* amorphous InZnO_x (In/Zn = 1/3), Zn atom (bonded to 5 O; 3.96 Å from the defect) at interstitial H (charge +1; as a hydroxyl; nearest metals Zn at 2.4 Å, Zn at 2.4 Å, Zn at 2.5 Å, Zn at 2.5 Å and In at 3.0 Å): HSE06 on r2SCAN geometries (remark: such values missed their lab check; a learned potential made the glass; includes a lasting rearrangement of the glass) quadrupole coupling C_Q of ⁶⁷Zn 28.1 MHz
* F⁻-induced Si–O bond scission in the SiO2 model cluster SiF3-OSi(OH)3 in water, microsolvated by 2 extra waters, 1 mol/L etchant, associative route: ωB97M-V/C-PCM//B3LYP-D4 (remark: this method missed its lab check) Gibbs energy of the reactant complex relative to the separated reactants (25 °C) -5.7 kJ/mol, Gibbs energy of the first intermediate relative to the separated reactants (adduct, 25 °C) -54.5 kJ/mol, Gibbs energy of the second transition state relative to the separated reactants (Si-O forms, 25 °C) -35.1 kJ/mol, Gibbs energy of the second intermediate relative to the separated reactants (adduct, 25 °C) -46.0 kJ/mol, Gibbs energy of the third transition state relative to the separated reactants (2 H transfers, 25 °C) -5.8 kJ/mol, Gibbs energy of the third intermediate relative to the separated reactants (adduct, 25 °C) -25.6 kJ/mol
* amorphous InZnO_x (In/Zn = 5/1), O atom (bonded to 4 In; to 3 In without the defect; 3.19 Å from the defect) at interstitial H (charge -1; as a hydroxyl; nearest metals In at 2.6 Å, In at 2.7 Å, In at 2.7 Å, In at 3.0 Å and In at 3.1 Å): HSE06 on r2SCAN geometries (remark: such values missed their lab check; a learned potential made the glass; it may ionize in a larger cell; metals trap two of the electrons, and in HSE06 such forms are almost never as stable as charge +1; includes a lasting rearrangement of the glass) quadrupole coupling C_Q of ¹⁷O -1.60 MHz
* aqueous Si-O scission with H3PO4 as the etching species (Si(OH)2F-OSiH3 cluster for SiO2), etchant 1 mol dm⁻³, 1 additional explicit solvent water, associative mechanism: PBE0-D3(BJ)/SMD//B3LYP-D4 (remark: this method missed its lab check; the change with temperature is unreliable) log10 of the Eyring rate per bond in s⁻¹ (80 °C, 1 mol/L of etchant) 3.0, log10 of the Eyring rate per bond in s⁻¹ (160 °C, 1 mol/L of etchant) 2.9
* the reaction Hf(NH3)Br4* → HfBr4* + NH3* on Hf/N-terminated HfN(100): harmonic transition-state theory on optB88-vdW//rev-vdW-DF2 (remark: the same calculation in rev-vdW-DF2 missed its lab check on barriers; a stray imaginary mode, so a lower structure may lie near; no saddle was found on the path) log10 of the forward rate constant in s⁻¹ (200 °C) 5.7, log10 of the forward rate constant in s⁻¹ (300 °C) 7.7, log10 of the forward rate constant in s⁻¹ (400 °C) 9.1, log10 of the backward rate constant in s⁻¹ (300 °C, per site at unit coverages) 7.7
* amorphous In-Ga-Zn oxide (In:Ga:Zn = 3:1:1), In atom (bonded to 5 O; to 6 O without the defect; 2.58 Å from the defect) at an O vacancy (charge 0; the missing O was bonded to 4 In; nearest metals In at 1.9 Å, In at 2.3 Å, In at 2.6 Å, In at 2.6 Å and In at 2.8 Å): HSE06 on r2SCAN geometries (remark: such values missed their lab check, which had only other elements; a learned potential made the glass; it may ionize in a larger cell) quadrupole coupling C_Q of ¹¹⁵In -271 MHz
* tantalum metal in Im-3m, randomly distributed Re_Ta substitutional defects, 3.0 defects per 100 lattice sites: GGA-PBEsol root-mean-square displacement of the atoms from their lattice sites 0.03 Å, largest principal strain against the perfect crystal at equal volume (in any cell, uncertain by up to 2 points) 0.3 %
* 4H-SiC in P63mc, Al on Si's site next to P on C's site, in its lowest form at each charge: r²SCAN (remark: not checked against measurements) relaxation volume (charge 0) 14.8 Å³, slope of the formation energy with tensile biaxial strain in the (001) plane (charge 0) -415 meV/%, slope of the formation energy with tensile strain under uniaxial stress along [100] (charge 0) -166 meV/%
* otherwise H-covered Si(001)-2×1, band of the C-Si stretch of SiH2 bonded to C and Cl (mixed with the Si-C stretch of C bonded to four Si; one mode per cell) at the reacting site after the step SiH2Cl2(g) → SiH2Cl* + Cl* (at the two atoms of one dimer (bare Si and bare C)), 2.4 nm² cell: GGA-PBEsol (remark: not checked against measurements; the product may have lower forms; rough, from few k-points) infrared intensity (per cell, summed over both in-plane directions) 570 km/mol
* Al(N(CH3)2)2 adsorbed on Al/Cu-terminated θ-CuAl2(101): rev-vdW-DF2 net Bader charge on the adsorbate -0.30 e, work function change on adsorption (one adsorbate per 1.41 nm²) -1.02 eV, highest harmonic wavenumber of the adsorbate 2996 cm-1
* BN in F-43m, vacancy of N next to interstitial H, charge +1, nearly C3v symmetry, local vibrational mode: the only one, mainly a stretch of B-H: r²SCAN (remark: the curve has a second well; the harmonic and anharmonic values are both rough) anharmonic fundamental wavenumber (along this mode alone) 1895 cm-1, anharmonic fundamental wavenumber (with D in place of H) 1459 cm-1, anharmonic H/D wavenumber ratio 1.299, anharmonic change of the wavenumber (from the harmonic one) -13.6 %
* titanium monosilicide in Pnma, vacancy-mediated migration of Fe, on the Ti site, paired with a V_Ti, axes b < c < a, rich limits from the pure elements or spontaneous vacancy formation, competing phases ignored: RPBE on r2SCAN geometries (remark: the same calculation in r2SCAN missed its lab check; diffusion in real samples may be far faster) activation energy of diffusion with equilibrium vacancies (Ti-rich) 5.78 eV, activation energy of diffusion with equilibrium vacancies (Si-rich) 4.30 eV